Computed values

formula & space group & case & method & S at carrier concentration 1e+18 cm⁻³ and T = 600 K [μV K⁻¹] & S at carrier concentration 1e+19 cm⁻³ and T = 600 K [μV K⁻¹] & S at carrier concentration 1e+20 cm⁻³ and T = 600 K [μV K⁻¹] & S at carrier concentration 1e+21 cm⁻³ and T = 600 K [μV K⁻¹] \\
\hline
SrTiSiO5 & C2/c, no. 15 & holes & r2SCAN + SOC & 800 & 602 & 404 & 215 \\